First-principles data

Formula & Space group & Case & Functional & Atomic volume [A^3/atom] \\
\hline
HfTi2N2O & I4mm & -4.5% biaxial strain in the (001) plane & PET-OMat-S (machine-learned potential) & 9.9 \\
W₇Mo intermetallic & #12 & under biaxial strain of +1% in the (001) plane & PBE & 16.3 \\
In₆P₅As & #21 & under biaxial strain of +1.2% in the (001) plane & r2SCAN & 26.5 \\
Fe₃CoB₄ (iron cobalt boride) & #44 & uniaxial strain ∥ [100]: -0.5% & MACE-MPA-0 (machine-learned potential) & 7.8 \\
ZrSiC₂ & #160 & uniaxial strain ∥ [0001]: +0.75% & PBEsol & 13.2 \\
A15 vanadium-gallium & #223 & P = 8 GPa & PBEsol & 12.7 \\
NaLiSb₂Se₄ & #25 & uniaxial strain ∥ [001]: +1% & r2SCAN & 25.0 \\
EuBi₃ intermetallic & #123 & under biaxial strain of -1.5% in the (001) plane & PBEsol & 29.6 \\
InLiO (indium lithium oxide) & #123 & under biaxial strain of +1% in the (001) plane & PBE & 14.1 \\
Ta2NbAsO10 & Amm2 & - & PBE & 16.4 \\
Ta2NbMoSe8 & Imm2 & +1.2% biaxial strain in the (010) plane & PBE+D3(BJ) & 21.3 \\
Ni₉GaAl₂ intermetallic & #123 & uniaxial strain ∥ [100]: +2% & SevenNet-l3i5 (machine-learned potential) & 11.4 \\